{"formula": "wurtzite CoO(0001) with 5.7 bridging OH per nm² (a model of cobalt's native oxide) versus amorphous SiO2 with 4.1 OH per nm²", "case": "initial uptake of HfCl4 after the inhibitor butanethiol (100 Pa; a layer with a one-molecule gap in each cell wherever it stays), partial pressure of the precursor: 10 Pa", "xc": "transition-state theory on rev-vdW-DF2//r²SCAN+rVV10 (no better than guessing on published processes)", "remark": "this method missed its lab check on sticking probabilities; first steps on ideal surfaces, not a film's selectivity; one patch of a glass that a learned potential made; the slab has a lower form; this approach missed its lab check on selectivity; this method nearly closes the oxide's gap; uptake on oxidised Co is rough", "log10 of the uptake rate on oxidised Co over that on SiO2 (150 °C)": -10.5, "log10 of the uptake rate on oxidised Co over that on SiO2 (250 °C)": -9.0, "log10 of the uptake rate on oxidised Co over that on SiO2 (350 °C)": -7.6}